Computed values

Crystal & System & Method & Remark & log₁₀ of the equilibrium fractional surface coverage of the undissociated molecule at 400 °C, reactions excluded \\
\hline
amorphous HfO$_2$ surface with 6.7 F atoms per nm² & MoO2Cl2 adsorbed on a full inhibitor layer of butanethiol (bound by BuSH + F* → C4H9S* + HF; 4.2 per nm²), less one molecule per cell,, 1.19 nm² surface unit cell, gas-phase pressure of 10 Pa & transition-state theory on optB88-vdW//r2SCAN+rVV10 & not checked against measurements; one patch of a glass that a learned potential made; the slab has a lower form; with estimated vibrations & -6.3 \\